Simulation summary

[PBE+D3(BJ)] In3GaTeSe3 (P3m1), Si substituting for In (next to 1 In and 3 Se), 16.7% Si (remark: doubtful): cell spin magnetic moment = 0.184 μB, largest on-site spin moment = 0.042 μB
[HSE06] ordered Sc₀.₅Al₀.₅N (No. 156), Si on the Al site (SiAl) (site 2 of 3), doped with 16.7% silicon (remark: doubtful): cell spin magnetic moment = 0.498 μB, largest on-site spin moment = 0.109 μB
[r²SCAN] Al₃PAsSb (No. 156), neutral As vacancy (VAs), 24-atom supercell (remark: doubtful: the moment doesn't fit the electron count, so bands are partly filled on this k-mesh): cell spin magnetic moment = 0.776 μB, largest on-site spin moment = 0.054 μB
[r2SCAN+rVV10] LiBaP (No. 157), C on the P site (CP) (next to 3 Ba and 6 Li), 1 in every 9 substituted: cell spin magnetic moment = 1 μB, largest on-site spin moment = 0.468 μB
[r2SCAN+D3(BJ)] In2Ga3AlP6 (P3m1), neutral In-on-P antisite (site 5 of 6), 36-atom cell (remark: doubtful): cell spin magnetic moment = 0.250 μB, largest on-site spin moment = 0.021 μB
[PBEsol] Na₂MnCoAs₂ (No. 115), Al on the As site (AlAs), 1 in every 8 substituted (remark: doubtful): cell spin magnetic moment = 5.869 μB, largest on-site spin moment = 2.319 μB
[PBEsol] ordered Sn₀.₅Ge₀.₅O₂ (No. 65), neutral Sn vacancy (VSn), 24-atom supercell (remark: doubtful: the moment doesn't fit the electron count, so bands are partly filled on this k-mesh): cell spin magnetic moment = 2.22 μB, largest on-site spin moment = 0.632 μB
[LDA] orthorhombic lanthanum chromite, N on the O site (NO) (site 2 of 2), doped with 4.17% nitrogen (remark: not the ground state): cell spin magnetic moment = 22.95 μB, largest on-site spin moment = 2.146 μB
[PBE] Mg2ZrO4 (I-42d), N substituting for O, 12.5% N: cell spin magnetic moment = 1 μB, largest on-site spin moment = 0.888 μB
[AM05] BiSbS₃, neutral antisite Sb on the S sublattice (SbS) (next to 1 Bi and 2 Sb) in a sheet, 20-atom supercell: cell spin magnetic moment = 0.937 μB, largest on-site spin moment = 0.259 μB
[PBE+D3(BJ)] Hf₃S₅Se (No. 156), neutral native Hf interstitial (Hfᵢ), 36-atom supercell (remark: doubtful): cell spin magnetic moment = 0.426 μB, largest on-site spin moment = 0.038 μB
[HSE06] SnSi₅Ge₆ (No. 156), In on the Sn site (InSn), 1 in every 4 substituted (remark: doubtful): cell spin magnetic moment = 0.000 μB, largest on-site spin moment = 0.000 μB
[r²SCAN] ordered Si₀.₅Ge₀.₃Sn₀.₂ (No. 8), P on the Si site (PSi) (site 4 of 5), 1 in every 15 substituted (remark: doubtful): cell spin magnetic moment = 0.379 μB, largest on-site spin moment = 0.026 μB
[r²SCAN] Ca₃GeO (No. 74), neutral H interstitial defect (Hᵢ), 30-atom supercell (remark: doubtful): cell spin magnetic moment = 0.259 μB, largest on-site spin moment = 0.030 μB
[PBE] ordered AlP₀.₈As₀.₂ (No. 8), neutral P vacancy (VP) (site 1 of 2), 30-atom supercell: cell spin magnetic moment = 1 μB, largest on-site spin moment = 0.057 μB
[PW91] zinc metasilicate (ZnSiO₃) (No. 155), Al on the Si site (AlSi), doped with 12.5% aluminum (remark: doubtful): cell spin magnetic moment = 0.131 μB, largest on-site spin moment = 0.010 μB